Calculated properties

We ran RPBE//r2SCAN+rVV10 on the reaction WF6 → WF5* + F* (dissociative adsorption) on Ti(0001) clean surface (surface cell area 1.19 nm²) (remark: not checked against measurements; its electronic state is in doubt; other bonds change too; r2SCAN+rVV10's magnetism here may be an artefact) and found that its product energy referenced to the separated reactants is -6.68 eV.
We ran RPBE//rev-vdW-DF2 on HI* → H* + I*, MoSi2(110) (tetragonal polymorph), Mo/Si-terminated (remark: not checked against measurements) and found that its ΔrE for separately adsorbed species is -1.14 eV.
We ran rev-vdW-DF2 on the surface reaction SiF3CH3(a) → CH3(a) + SiF3(a) on ZrSi2(021) terminated by Si (cell with c < a < b) (remark: not checked against measurements) and found that its ΔrE for separately adsorbed species is -0.93 eV.
When the Ir(100) surface reaction Cp + O → cyclo[CCHCHCHCH] + OH (all species adsorbed) is calculated with RPBE//rev-vdW-DF2 (remark: not checked against measurements), the ΔrE for separately adsorbed species is 0.55 eV.
We ran rev-vdW-DF2//r2SCAN+rVV10 on the etch step *GaCl + *N + HF(g) + H2O(g) → *GaCl-F + *N-H + H2O(g), where F is shared with Ga and Ga (HF splitting its H-F bond over GaCl and N, with H2O as the proton's relay) on GaN(0001) with 0.75 ML Cl (relative to top-layer Ga) (at one NGa₄ unit with initial-state N–Ga distances of 1.93, 1.94, 1.95 and 1.98 Å, lateral cell area 1.05 nm²) (remark: not checked against measurements; other bonds change too; the polar slab has an unscreened field; the product isn't quite the equation's) and found that its energy of reaction between the separated reactants and the separated products is 0.66 eV, its reaction energy to the adsorbed products, referenced to the separated reactants, excluding desorption is 0.04 eV and its E_des(product) is 0.61 eV.
When the formation of cyclo[CH2CH2CH2CH2CH]* and H* from cyclo[CH2CH2CH2CH2CH2]* on the Sc/Si-terminated ScSi(010) slab (bulk axes c < a < b) is calculated with RPBE//rev-vdW-DF2 (remark: not checked against measurements), the ΔrE for separately adsorbed species is 0.17 eV.
When the etch step (*N)3SiF + HCl(g) → (*N)2SiClF + *NH (HCl breaking the Si-N back bond) on amorphous Si3N4 substrate covered with NH2 at 4.3 per nm² and NH at 4.3 per nm² (cleavage of the 1.73 Å bond of the Si initially coordinated by F at 1.60 Å and N at 1.73, 1.76 and 1.78 Å, cell area 1.16 nm²) is calculated with rev-vdW-DF2//r2SCAN+rVV10 (remark: not checked against measurements; one patch of a glass that a learned potential made; one site of one small amorphous model; the surface is metastable, as it has a lower form), the reaction energy from separated reactants to product at the most favorable site found is -1.26 eV.
We ran HSE06-D3(BJ)//r2SCAN+rVV10 with a ωB97M-V cluster correction on the reaction CH3(g) + H* → CH4(g) (abstraction by a radical) at a surface Sn atom next to Ge on H-passivated Ge(001)-(2×1) (surface cell area 2.56 nm²) (remark: not checked against measurements) and found that its E(separated products) − E(separated reactants) is -1.92 eV, its reaction energy to the adsorbed product state, referenced to the separated reactants, before desorption is -2.09 eV and its energy required to desorb the gaseous product is 0.16 eV.